{"compound": "La2Si2O7(011) [P21/c] on top of LaTaO4(100) [P21/c]", "method": "r2SCAN+rVV10", "work of separation [J/m²]": 1.69, "shortest distance across [Å]": 2.31, "interface dipole [eV]": -2.11}
{"compound": "Cu(111) bonded to B-terminated Ta2B(001) (CuAl2 structure)", "method": "r2SCAN+rVV10", "work of separation [J/m²]": 3.80, "work of adhesion (at most twice the metal's surface energy) [J/m²]": 3.71, "contact angle [degrees]": 0, "spacing [Å]": 1.67}